Zr2CN (P4/mmm), 1 + 1 superlattice
functional: MS2
near-Fermi-level density of states (DOS, window half-width ≈ 0.4 eV): 0.243 states/eV per atom

Ni1 Pd1 Sc2 (#123), 2 + 2 superlattice
functional: OFR2
near-Fermi-level density of states (DOS, window half-width ≈ 0.4 eV): 0.656 states/eV per atom

Mo2NiPt (Pmm2), 1 + 1 superlattice
functional: WC
near-Fermi-level density of states (DOS, window half-width ≈ 0.4 eV): 0.768 states/eV per atom

Ca1 La1 Se2 (#123)
functional: MVS
near-Fermi-level density of states (DOS, window half-width ≈ 0.4 eV): 0.348 states/eV per atom

IrCoGe (P4/nmm)
functional: MS2
remark: doubtful: the cells may be in different spin or electronic states, so their differences needn't come from the stated change
near-Fermi-level density of states (DOS, window half-width ≈ 0.4 eV): 0.533 states/eV per atom

Pd1 Pt1 V6 (#200), 1 + 1 superlattice
functional: DFT (r2SCAN)
near-Fermi-level density of states (DOS, window half-width ≈ 0.4 eV): 1.204 states/eV per atom

Ti6HfAl (P-6m2), 1 + 1 superlattice
functional: DFT (LDA)
near-Fermi-level density of states (DOS, window half-width ≈ 0.4 eV): 1.194 states/eV per atom

Sc3BiSbTe (P2/c), 2 + 2 superlattice
functional: HSE12
near-Fermi-level density of states (DOS, window half-width ≈ 0.4 eV): 0.299 states/eV per atom

C1 Hf1 Se1 Zr1 (#187)
functional: r2SCAN+rVV10
near-Fermi-level density of states (DOS, window half-width ≈ 0.4 eV): 0.212 states/eV per atom

Cd1 Se1 (#194)
functional: WC
near-Fermi-level density of states (DOS, window half-width ≈ 0.4 eV): 0.136 states/eV per atom

Ge1 Hf1 Ru1 (#187)
functional: AM05
near-Fermi-level density of states (DOS, window half-width ≈ 0.4 eV): 0.662 states/eV per atom

Al1 Fe3 Si2 (#123)
functional: hybrid DFT (HSE06)
near-Fermi-level density of states (DOS, window half-width ≈ 0.4 eV): 0.178 states/eV per atom